Computed values

formula, space group, system, theory, remark, electron effective mass [electron masses]
trigonal Al₅AsGaP₅, "P3m1, no. 156", "-3.6% biaxial strain parallel to (0001), zero out-of-plane strain", r²SCAN, -, 0.32
WMo2S6, -, sheet, GGA-PBEsol, -, 0.41
tetragonal LiNa₂PSe₄, "I-4, no. 82", -, WC, -, 0.83
monoclinic CH₇N₇O₄, "Pc, no. 7", at 2 GPa, HSE06+D3(BJ), -, 4.59
trigonal HfO₆SnZr, "P3m1, no. 156", -, GGA-PBEsol, -, 0.70
monoclinic BaMgSr₂Te₄, "P2/m, no. 10", -, r²SCAN, doubtful, 0.21
Zr4SnS10, C2/m, -, SCAN+rVV10, -, 0.65
trigonal In₂Mg₂S₃Te₂, "P-3m1, no. 164", -, r2SCAN+D3(BJ), -, 0.32
C5H4N2O2, P21/m, -1% uniaxial strain along [010], optB88-vdW, doubtful, 3.26
palmierite-type Ba₃O₈V₂, -, -, GGA-PBEsol, -, 1.95
monoclinic O₅Ta₂, "C2/m, no. 12", "uniaxial [001] strain of +2.4%, laterally clamped", GGA-PBEsol, -, 0.72
trigonal I₆InPbSc, "P312, no. 149", -, WC, -, 1.83